Calculated properties

Formula; Symmetry; System; Functional; Remark; Electron effective mass [m₀]
LuSi2TaO8; I-4; -1.2% biaxial strain in the (001) plane; DFT-PBE; doubtful: the k-points may have missed a band edge, or a crossing of bands; 4.43
ottemannite tin sesquisulfide; -; +3% biaxial strain parallel to (010), zero out-of-plane strain; DFT-r2SCAN; doubtful; 0.71
cubic cesium antimonide; -; at a pressure of 1 GPa; DFT-PBEsol; -; 0.38
hafnium disulfide; -; free-standing 2D crystal; DFT-PBEsol; -; 0.42
BaSrHfPbO6; F-43m; -; DFT-PBE; -; 0.30
Be2YN2Cl; P-6m2; -; DFT-PBEsol; -; 1.04
GaAl2As3; Imm2; (001)-plane biaxial strain: +3%; DFT-PBEsol; -; 0.07
Ba2TiSnO6; Pmm2; uniaxially strained by +1.6% along [001], zero transverse strain; DFT-PBEsol; -; 0.36
Rb5Sr2As3; I4/mmm; fixed K5Sr2As3 cell; DFT-PBE; doubtful: the gap is so narrow that the bands may be inverted; 0.14
BaSi6N8; Imm2; (100)-plane biaxial strain: +0.5%; DFT-PBE; -; 1.02
Ca2BiNbO6; Amm2; -; DFT-PBEsol; doubtful; 0.93
B-Ta2O5; C2/c; at 4 GPa; r2SCAN+rVV10; -; 1.62
Zn4TeSSe2; P3m1; (0001)-plane biaxial strain: +1%; DFT-r2SCAN; -; 0.15
Pb2SnHfO6; R3m; -; DFT-PBE; -; 0.36
Li4SrSe2Br2; P4/mmm; uniaxial strain ∥ [110]: -0.75%; PW91; -; 0.61
TiWO5; I4mm; -; DFT-PBEsol; doubtful; 0.37
cubic PbZrO3; Pm-3m; -; DFT (LDA); -; 0.27
CaSnTi2O6; P4/mmm; -; DFT (LDA); -; 0.60
MgZnO2; P-3m1; uniaxial strain ∥ [11-20]: +2.4%; DFT-r2SCAN; -; 0.34
KMgNiO6I; P312; (0001)-plane biaxial strain: +1.2%; DFT-r2SCAN; -; 0.69
GaAl3N4; P3m1; (0001)-plane biaxial strain: -1.5%; revPBE+D3(BJ); -; 0.29
θ-alumina; -; (001)-plane biaxial strain: +0.8%; DFT-PBE; -; 0.37
lithium metaarsenite; P3m1; -; PBE+rVV10L; -; 1.06
PbHgSeTe; R3m; -; DFT (LDA); -; 0.42
Rb2MnTe2; Ibam; [001]–[100] shear strain: +4.5%; DFT-PBEsol; doubtful; 5.05
CuMnO2; P-1; (100)-plane biaxial strain: -1.2%; DFT-PBEsol; -; 0.83
Zr3TiO8; Amm2; at a pressure of 12 GPa; mBJ; doubtful; 1.79
calcium fluoride; Fm-3m; -; DFT-PBE; -; 0.55
Ga3Al3PAs5; P3m1; fixed In3Al3PAs5 cell; PBE+D3; -; 0.04
YSc4InN6; C2; -; DFT-PBEsol; -; 0.33
bismuth antimonate; P21/c; (001)-plane biaxial strain: -4.5%; DFT-PBEsol; -; 0.42
SnSiO4; C2; (010)-plane biaxial strain: -2.4%; DFT-PBEsol; -; 0.63